First-principles data

Calculations on the (010) surface of NbO2 in P-1 (8.6 Å film) with HSE06 hybrid DFT yield an ionization potential of 5.01 eV.
Calculations on a trigonal RbTlZn2Sb2(11-20) slab in P-3m1 (thickness t = 6.8 Å) with DFT (PBEsol) yield an ionization potential of 3.68 eV.